At the DFT (r2SCAN) level, Mg$_{6}$La$_{5}$Ca in #65 (remark: metallic, and in good metals electrons carry most of the heat) shows a ratio of bulk to shear moduli (K/G) of 1.71, a speed of longitudinal sound waves of 3.81 km s⁻¹, a S-wave velocity V$_{S}$ of 2.18 km s⁻¹, an average elastic wave velocity v$_{m}$ of 2.42 km s⁻¹, a Debye temp. of 228 K and an amorphous limit of the lattice thermal conductivity of 0.45 W/(m·K).
According to DFT (r2SCAN), HgRb$_{2}$O$_{2}$ in #139 has a ratio of bulk to shear moduli (K/G) of 2.31, a speed of longitudinal sound waves of 2.89 km s⁻¹, a S-wave velocity V$_{S}$ of 1.52 km s⁻¹, an average elastic wave velocity v$_{m}$ of 1.70 km s⁻¹, a Debye temp. of 174 K and an amorphous limit of the lattice thermal conductivity of 0.39 W/(m·K).
At the DFT (r2SCAN) level, Ga$_{2}$PdLa in #65 (remark: metallic, and in good metals electrons carry most of the heat) shows a ratio of bulk to shear moduli (K/G) of 2.04, a speed of longitudinal sound waves of 4.47 km s⁻¹, a S-wave velocity V$_{S}$ of 2.43 km s⁻¹, an average elastic wave velocity v$_{m}$ of 2.71 km s⁻¹, a Debye temp. of 291 K and an amorphous limit of the lattice thermal conductivity of 0.68 W/(m·K).
At the DFT (r2SCAN) level, Ca3SbN in Pm-3m shows a ratio of bulk to shear moduli (K/G) of 1.16, a speed of longitudinal sound waves of 6.01 km s⁻¹, a S-wave velocity V$_{S}$ of 3.81 km s⁻¹, an average elastic wave velocity v$_{m}$ of 4.19 km s⁻¹, a Debye temp. of 440 K and an amorphous limit of the lattice thermal conductivity of 0.94 W/(m·K).
At the DFT (r2SCAN) level, Pt7AlSn2 in I4/mmm (remark: metallic, and in good metals electrons carry most of the heat) shows a ratio of bulk to shear moduli (K/G) of 3.33, a speed of longitudinal sound waves of 4.13 km s⁻¹, a S-wave velocity V$_{S}$ of 1.91 km s⁻¹, an average elastic wave velocity v$_{m}$ of 2.15 km s⁻¹, a Debye temp. of 247 K and an amorphous limit of the lattice thermal conductivity of 0.66 W/(m·K).
According to DFT (r2SCAN), rubidium tetraperoxoniobate (Rb$_{3}$Nb(O$_{2}$)$_{4}$) in #121 has a ratio of bulk to shear moduli (K/G) of 2.18, a speed of longitudinal sound waves of 3.73 km s⁻¹, a S-wave velocity V$_{S}$ of 1.99 km s⁻¹, an average elastic wave velocity v$_{m}$ of 2.22 km s⁻¹, a Debye temp. of 259 K and an amorphous limit of the lattice thermal conductivity of 0.66 W/(m·K).
According to DFT (r2SCAN), Sr$_{2}$CuH$_{2}$Se$_{4}$O$_{12}$ in #2 has a ratio of bulk to shear moduli (K/G) of 1.85, a speed of longitudinal sound waves of 4.02 km s⁻¹, a S-wave velocity V$_{S}$ of 2.26 km s⁻¹, an average elastic wave velocity v$_{m}$ of 2.51 km s⁻¹, a Debye temp. of 308 K and an amorphous limit of the lattice thermal conductivity of 0.81 W/(m·K).
At the r2SCAN+rVV10 level, ordered SnSe$_{0.8}$S$_{0.2}$ in #139 shows a ratio of bulk to shear moduli (K/G) of 1.75, a speed of longitudinal sound waves of 4.08 km s⁻¹, a S-wave velocity V$_{S}$ of 2.32 km s⁻¹, an average elastic wave velocity v$_{m}$ of 2.58 km s⁻¹, a Debye temp. of 259 K and an amorphous limit of the lattice thermal conductivity of 0.55 W/(m·K).